{"formula": "RbAl3Te5", "sg": "Cm, monoclinic", "xc": "r²SCAN+rVV10", "wavenumber of the softest optical phonon [cm⁻¹]": 37, "maximum zone-center phonon frequency with LO-TO splitting [cm⁻¹]": 380, "frequency of Rb vibrating in phase with its periodic images [cm⁻¹]": 50}